DFT results

We ran ωB97M-V/SMD//B3LYP-D4 with no outer waters on [WOCl2(OH)2(H2O)]⁻ in aqueous solution (distorted Oh, 2S+1 = 2) and found that its integrated spin density on W is 0.96.